r2SCAN on PBEsol geometries gives Ru36W54C10 in the amorphous state (melt-quench model) (remark: a learned potential made the glass) a rough relative contribution of ruthenium to the PDOS at the Fermi level of 45 %, a rough relative contribution of tungsten to the PDOS at the Fermi level of 54 % and a rough relative contribution of carbon to the PDOS at the Fermi level of 1 %.
r2SCAN on PBEsol geometries gives Ti48Al12O40 in the amorphous state (melt-quench model) (remark: a learned potential made the glass) a rough relative contribution of titanium to the PDOS at the Fermi level of 93 %, a rough relative contribution of aluminum to the PDOS at the Fermi level of 2 % and a rough relative contribution of oxygen to the PDOS at the Fermi level of 6 %.
r2SCAN on PBEsol geometries gives randomly placed Ti atoms on Ir sites in Ir in Fm-3m (12.0 per 100 lattice sites) an approximate relative contribution of iridium to the PDOS at EF of 92 % and an approximate relative contribution of titanium to the PDOS at EF of 8 %.